Calculated properties

gas-phase reaction In(nacnac)3 → In(nacnac)2 + nacnac, nacnac: N,N'-dimethyl-2,4-pentanediiminato; a collision-limit estimate on r²SCAN-D4//PBE0-D3(BJ) (remark: not checked against measurements); maximum possible log10 k∞ at 200 °C, k∞ in s⁻¹ -12.5; maximum possible log10 k∞ at 300 °C, k∞ in s⁻¹ -6.4; maximum possible log10 k∞ at 400 °C, k∞ in s⁻¹ -2.0
gas-phase reaction TiMe(OMe)3 → TiMe(OMe)2 + OMe; a collision-limit estimate on PBE0-D3(BJ) (remark: not checked against measurements); maximum possible log10 k∞ at 200 °C, k∞ in s⁻¹ -24.3; maximum possible log10 k∞ at 300 °C, k∞ in s⁻¹ -16.6; maximum possible log10 k∞ at 400 °C, k∞ in s⁻¹ -11.1
gas-phase reaction Ga(SiH3)Cl2 → GaCl2 + SiH3; a collision-limit estimate on CCSD(T)//PBE0-D3(BJ) (remark: not checked against measurements); maximum possible log10 k∞ at 200 °C, k∞ in s⁻¹ -14.7; maximum possible log10 k∞ at 300 °C, k∞ in s⁻¹ -9.1; maximum possible log10 k∞ at 400 °C, k∞ in s⁻¹ -5.2
gas-phase reaction BMe2(NHiPr) → BMe2 + NHiPr; a collision-limit estimate on CCSD(T)//PBE0-D3(BJ) (remark: not checked against measurements); maximum possible log10 k∞ at 200 °C, k∞ in s⁻¹ -40.0; maximum possible log10 k∞ at 300 °C, k∞ in s⁻¹ -29.4; maximum possible log10 k∞ at 400 °C, k∞ in s⁻¹ -21.9
the gas-phase reaction Fe(CO)4(N2) → Fe(CO)3(N2) + CO; a collision-limit estimate on r²SCAN-D4//PBE0-D3(BJ) (remark: not checked against measurements; a ground state's spin is unsure); maximum possible log10 k∞ at 200 °C, k∞ in s⁻¹ 3.4; maximum possible log10 k∞ at 300 °C, k∞ in s⁻¹ 6.3; maximum possible log10 k∞ at 400 °C, k∞ in s⁻¹ 8.2
gas-phase reaction HfCl3(NEtMe) → HfCl3 + NEtMe; a collision-limit estimate on ωB97M(2)//PBE0-D3(BJ) (remark: not checked against measurements); maximum possible log10 k∞ at 200 °C, k∞ in s⁻¹ -26.1; maximum possible log10 k∞ at 300 °C, k∞ in s⁻¹ -18.2; maximum possible log10 k∞ at 400 °C, k∞ in s⁻¹ -12.7
gas-phase reaction RuCp(dmpd) → RuCp + dmpd, dmpd: 2,4-dimethylpentadienyl; a collision-limit estimate on r²SCAN-D4//PBE0-D3(BJ) (remark: not checked against measurements); maximum possible log10 k∞ at 200 °C, k∞ in s⁻¹ -33.8; maximum possible log10 k∞ at 300 °C, k∞ in s⁻¹ -24.3; maximum possible log10 k∞ at 400 °C, k∞ in s⁻¹ -17.6
gas-phase reaction ZrEt(OMe)3 → Zr(OMe)3 + Et; a collision-limit estimate on ωB97M(2)//PBE0-D3(BJ) (remark: not checked against measurements); maximum possible log10 k∞ at 200 °C, k∞ in s⁻¹ -10.3; maximum possible log10 k∞ at 300 °C, k∞ in s⁻¹ -5.0; maximum possible log10 k∞ at 400 °C, k∞ in s⁻¹ -1.3
the gas-phase reaction AlCl2(NMe2) → AlCl2 + NMe2; a collision-limit estimate on ωB97M-V//PBE0-D3(BJ) (remark: not checked against measurements); maximum possible log10 k∞ at 200 °C, k∞ in s⁻¹ -23.8; maximum possible log10 k∞ at 300 °C, k∞ in s⁻¹ -16.2; maximum possible log10 k∞ at 400 °C, k∞ in s⁻¹ -10.9
gas-phase reaction Sn(MeCp)2 → Sn(MeCp) + MeCp; a collision-limit estimate on ωB97M(2)//PBE0-D3(BJ) (remark: not checked against measurements); maximum possible log10 k∞ at 200 °C, k∞ in s⁻¹ -9.6; maximum possible log10 k∞ at 300 °C, k∞ in s⁻¹ -4.3; maximum possible log10 k∞ at 400 °C, k∞ in s⁻¹ -0.6
gas-phase reaction ZnHF → ZnH + F; a collision-limit estimate on ωB97M(2)//PBE0-D3(BJ) (remark: not checked against measurements); maximum possible log10 k∞ at 200 °C, k∞ in s⁻¹ -42.4; maximum possible log10 k∞ at 300 °C, k∞ in s⁻¹ -32.1; maximum possible log10 k∞ at 400 °C, k∞ in s⁻¹ -24.8
gas-phase reaction Sn(NEt2)2 → Sn(NEt2) + NEt2; a collision-limit estimate on ωB97M-V//PBE0-D3(BJ) (remark: not checked against measurements); maximum possible log10 k∞ at 200 °C, k∞ in s⁻¹ -6.4; maximum possible log10 k∞ at 300 °C, k∞ in s⁻¹ -1.7; maximum possible log10 k∞ at 400 °C, k∞ in s⁻¹ 1.5